DFT results

Formula, Functional, Remark, Result
Pm-3m Ba3SnO (110)/R-3 ZnSnF6 (01-12), r2SCAN+rVV10 with HSE06 band edges, this method failed a lab check: a barrier's change between two metals on one substrate, electron Schottky barrier 0.09 eV; hole Schottky barrier 6.24 eV
SrGe on ZnO(10-10), r2SCAN with HSE06 band edges, this method failed its lab check, electron Schottky barrier -0.46 eV; hole Schottky barrier 2.96 eV
LaPb3/O-terminated diamond (001) interface, r2SCAN with HSE06 band edges, this method failed its lab check, electron Schottky barrier 4.75 eV; hole Schottky barrier 0.55 eV
P-6m2 WC (10-10)/4H SiC (10-10), r2SCAN+rVV10 with HSE06 band edges, this method failed a lab check: a barrier's change between two metals on one substrate, electron Schottky barrier 1.24 eV; hole Schottky barrier 1.90 eV
CuAu(101) on Mg-ended KMgF3(001) (cubic perovskite structure), r2SCAN+rVV10 with HSE06 band edges, -, electron Schottky barrier 4.84 eV
a-Zr0.8Ca0.2O1.8 in contact with GaN, r2SCAN with hybrid band edges, a learned potential made the glass; this method failed a lab check: barrier for electrons, CBO (insulator relative to the semiconductor) 1.526 eV
P6/mmm YGa2 (0001)/F-43m InAs (111)A, r2SCAN+rVV10 with HSE06 band edges, this method failed a lab check: a barrier's change between two metals on one substrate, electron Schottky barrier -0.48 eV; hole Schottky barrier 0.77 eV
P6422 TaSi2 (0001)/Fm-3m GeTe (111), r2SCAN+rVV10 with HSE06 band edges, this method failed a lab check: a barrier's change between two metals on one substrate, electron Schottky barrier 0.29 eV; hole Schottky barrier -0.01 eV
Hf2Si/O-terminated diamond (001) interface, r2SCAN with HSE06 band edges, this method failed its lab check, electron Schottky barrier 2.98 eV; hole Schottky barrier 2.32 eV
TiNi2Ga/AlP (001) interface, r2SCAN with HSE06 band edges, this method failed its lab check, electron Schottky barrier 0.44 eV; hole Schottky barrier 1.82 eV
monolayer HfS2 in contact with Ti (10-10), r2SCAN+rVV10 with HSE06 band edges, "the sheet didn't stay whole; this method failed a lab check: a barrier's change between two contacts, against spectra", electron Schottky barrier 0.584 eV; hole Schottky barrier 1.469 eV
Sr (001)/fluorite-type CaF2 (111) stack, r2SCAN+rVV10 with HSE06 band edges, -, electron Schottky barrier 1.56 eV